First-principles data

| Formula | Symmetry | System | Method | Result | experimental value |
|---|---|---|---|---|---|
| N4Nb2Sm | Cmcm, #63 | - | r²SCAN | bulk modulus 252 GPa | - |
| Li2O(1 1 1) surface | Fm-3m, #225 | - | the study of adsorption in HSE06+D4 (starting from r2SCAN's structures) | adsorption energy of C by HSE06+D4 5.27 eV | - |
| CaW31 | Fm-3m, #225 | nonmagnetic calculation | r²SCAN | energy of formation 0.1 eV/atom | - |
| double perovskite La2LiO6Ru | - | - | r2SCAN+U | density 6.50 g/cm³; energy above competing phases -51 meV/atom | - |
| B20 FeGe(1 1 0) surface | - | - | r²SCAN | surface energy 1.1 J/m2 | - |
| Ca2MgAsN | P21/m | - | r²SCAN | shear modulus 38 GPa; Young's modulus 93 GPa | - |
| BeN4Si2Zn | I-4, #82 | - | HSE06 with spin-orbit coupling where it matters, at 300 K | density-of-states mass of the electrons in HSE06 0.44 mₑ | - |
| O2PbSr | C2/c, #15 | - | r²SCAN | density 7.62 g/cm³; energy above competing phases 26 meV/atom; cohesive energy 4.66 eV/atom | - |
| ordered Cd0.75Zn0.25Te | I-42m, #121 | - | an optimally tuned hybrid (PBE-based) | tuned share of exact exchange at short range 34.2 %; spread of the Wannier function that it's tuned on 3.60 Å² | - |
| GeSe2Sr(1 1 0) surface | Pmc21, #26 | - | r²SCAN | ionization energy 4.2 eV | - |
| tausonite (O3SrTi) | - | - | G0W0 with spin-orbit coupling | calculated band gap 3.6 eV | band gap = 3.2 eV (cubic perovskite) |
| K2Te3Zr | P21/c, #14 | - | r2SCAN+rVV10 | volume 36 Å³/atom | - |